Calculated properties

## Sn$_{2}$HfO$_{6}$ (Cm, No. 8)
r2SCAN results
D$_{calc}$: 7.243 g/cc
avg. NN distance r$_{NN}$: 2.054 Å
lattice parameter a: 14.97 Å
cell parameter along the b axis: 3.205 Å
lattice parameter c: 4.900 Å
conventional unit cell angle β: 93.09 °

## ordered Cd$_{0.25}$Hg$_{0.75}$O (Pm$\bar{3}$m, No. 221)
r2SCAN results
D$_{calc}$: 11.52 g/cc
avg. NN distance r$_{NN}$: 2.411 Å
lattice parameter a: 4.823 Å
avg. distance from Cd to its 6 NNs: 2.411 Å
avg. distance from Hg to its 6 NNs: 2.411 Å